Compound; Space group; System; observed; Theory; Result
α-B; R-3m; -0.8% uniaxial strain along [11-20]; unstrained B (phase not stated): band gap = 1.55 eV (298 K); TPSS; theoretical band gap 1.44 eV
La2STeH2; P-3m1; -; -; DFT-PBEsol; energy of formation -1.48 eV per atom
BaCaRh4In2; P2/m; -; -; PET-OMat-S (machine-learned potential); volume 25.1 Å³ per atom
RhPdNi2Si2; P4mm; -; -; PET-OMat-S (machine-learned potential); bulk modulus 197 GPa
Nb6Cr; C2/m, monoclinic; +1% (010) biaxial strain; -; DFT-r2SCAN; "density of states within about 0.2 eV of the Fermi level 1.224 states/eV per atom; energy relative to the unstrained cell 2.292 meV/atom; mean in-plane stress, positive in tension 2.105 GPa"
Ba6Mn2N6O; R-3; -; -; DFT-PBEsol; "density 5.689 g/cm³; mean distance to the nearest neighbour 2.138 Å; lattice constant a 7.883 Å; lattice constant c 16.82 Å; mean distance from the Mn site to its 3 nearest neighbours 1.678 Å"
Al2SSe2; I41md; -3.6% uniaxial strain along [110]; -; DFT-HSE06; theoretical band gap 3.60 eV
RuAsP; P2/m, monoclinic; -; -; SCAN+rVV10; energy of formation -0.56 eV per atom
ordered Sr0.5Ca0.5O2; C2, monoclinic; -; -; DFT-PBEsol; mean electron mass 1.16 electron masses
Zr8C4O; P-4m2, tetragonal; +1% (001) biaxial strain; -; DFT-r2SCAN; strain normal to the (001) plane -0.660 %
ZnInAsTe; R3m; -; -; DFT-r2SCAN; "lattice constant a 4.322 Å; lattice constant c 21.22 Å; density 5.555 g/cm³; mean distance to the nearest neighbour 2.541 Å"
orthorhombic In2W3O12; -; (001)-plane biaxial strain: +3%, cell clamped out of plane; -; DFT-PBEsol; lowest optical phonon at the zone centre (negative if imaginary) 40.12 cm⁻¹
CaGa2Se2Te2; Cccm; +3.6% biaxial strain in the (001) plane; -; B3LYP; theoretical band gap 2.12 eV
B1 BaO; -; [001]–[110] shear strain: +3%; unstrained BaO (Fm-3m): band gap = 3.9 eV; GLLB-SC; theoretical band gap 4.57 eV
NiCu3Al3; R3m, rhombohedral; -; -; DFT-r2SCAN; density of states within about 0.2 eV of the Fermi level 0.315 states/eV per atom
SrIrAlO6; P-31c, trigonal; -; -; GAM; lowest optical phonon at the zone centre (negative if imaginary) 61.05 cm⁻¹